Calculated properties

Task: estimate the r2SCAN+rVV10 result for NH2 adsorbed on GaN(10-10) whose surface Ga and N atoms each bind a single F and a single H, respectively (coverage 1.01 per nm², intact).
Answer: net charge of the adsorbed species by Bader partitioning 0.03 e, vacuum-level change caused by the adsorbate -0.67 eV and absolute Hirshfeld spin moment of the adsorbate 0.95 μB

Task: estimate the PBEsol ΔSCF on HSE06 geometries result for a Si atom (bonded to 1 H at 1.48 Å and 3 Si at 2.32 to 2.33 Å; bonded to the added H; 2.1 Å into the Si from the interface) at a Si vacancy with added 2 H (charge -1; spin moment 1 μB; 3.4 Å into the Si from the interface) in a stack of SiO2 on Si(001) (model 3) (remark: atoms' shifts narrowly missed their lab check; one small model of the interface; the mean of any spin-split line; the frozen core made Si's shifts 12% too large in test molecules).
Answer: Si 2p core-level binding-energy shift ΔE_B from the average peak position inside the pristine silicon -0.50 eV